the mercury cadmium zinc selenide HgCd3Zn3Se7 [R3m] was studied in PET-OMAD-S (machine-learned potential) (remark: without LO-TO splitting), where its highest zone-center phonon equals 228 cm⁻¹.

TaV3N4 [R-3m] (at 1.5 GPa) was studied in optB88-vdW, where its density of states within about 0.2 eV of the Fermi level equals 0.777 states/eV per atom.